| crystal | system | functional | remark | E_des of the gas-phase product [eV] |
|---|---|---|---|---|
| (0001)-oriented beta-Si3N4 with surface concentrations of 6.0 NH2/nm2 and 6.0 NH/nm2 | reaction N-H* + N-Si(NH2)3* → (N)2Si(NH2)2* + NH3 (condensation; following N-H* + SiCl4 → N-SiCl3* + HCl and then N-SiCl3* + NH3 → N-SiCl2(NH2)* + HCl and then N-SiCl2(NH2)* + NH3 → N-SiCl(NH2)2* + HCl and then N-SiCl(NH2)2* + NH3 → N-Si(NH2)3* + HCl; the grafted Si is bonded to one NH of the surface), A_cell = 1.50 nm² | HSE06-D3(BJ)//r²SCAN+rVV10 | not checked against measurements; includes a rearrangement after desorption; the by-product is still bonded | -1.17 |
| SiO2(101) (α-cristobalite, 4.9 single silanols/nm²) | reaction O-AlEt2* + H2O2 → O-AlEt(OOH)* + C2H6 (co-reactant's ligand exchange; following O-H* + AlEt3 → O-AlEt2* + C2H6; the grafted Al is bonded to one O and one OH of the surface), A_cell = 1.63 nm² | HSE06-D3(BJ)//r²SCAN+rVV10 with a CCSD(T) cluster correction | not checked against measurements; includes a rearrangement after desorption | -0.14 |